Computed values

| crystal | space group | case | functional | remark | result |
|---|---|---|---|---|---|
| Sc₃GaO₆ (scandium gallium oxide) | R3 | - | DFT-PBE | doubtful: it includes the strain energy of another functional's geometry | heat of formation -3.06 eV/atom |
| Ge | P43212 | (001) surface, 10.7 Å film, hydrogen-capped | DFT-PBE | - | electron affinity χ 3.95 eV |
| LaH₃ (lanthanum hydride) | Fm-3m | (110) surface plane, 5.8 Å slab | DFT-PBEsol | - | ionization potential 2.54 eV |
| ZrTiN₂ (zirconium titanium nitride) | R-3m | (11-20) surface plane, 7.8 Å slab | DFT-PBE | doubtful | density of states within about 0.2 eV of the Fermi energy 0.469 states/eV per atom |